DFT results

When a surface Ta atom (bonded to 5 N, and to C of the adsorbate; 0.6 Å below the adsorbate-free surface's top heavy atom) beside intact adsorbed pyridine on bare cubic TaN(100), distorted (coverage 0.65 per nm²) is calculated with r²SCAN ΔSCF on r²SCAN+rVV10 geometries (remark: its lab check passed, but had no case like this; the thin slab distorts; the surface is metastable, as it has a lower form; the slab is probably too thin, so it may be 0.4 eV off), the Ta 4f7/2 core-level shift with respect to the substrate line is -0.13 eV, the Ta 4f7/2 core-level shift excluding final-state screening, relative to the same line of the substrate is -0.19 eV and the final-state contribution to the Ta 4f7/2 core-level shift relative to the substrate peak is 0.06 eV.